Calculated properties

When ZrTiV$_{2}$Co$_{4}$Si$_{4}$ in Pm is calculated with LDA (remark: doubtful: it includes the strain energy of another functional's geometry), the enthalpy of mixing ΔH$_{mix}$ from the Pmn21 end members TiVCo$_{2}$Si$_{2}$ and ZrVCo$_{2}$Si$_{2}$ is 2.878 meV atom⁻¹.